First-principles data

SmAlO₃ crystallized in a perovskite lattice, stress-free, space group Pnma | r2SCAN+rVV10 (remark: not checked against measurements) | average Sm–ligand bond length 2.493 Å | minimum bond length around Sm 2.329 Å | ECoN(Sm) 8.8 | maximum samarium offset with respect to its site in the ideal structure 0.14 Å | average Al–ligand bond length 1.893 Å | minimum bond length around Al 1.890 Å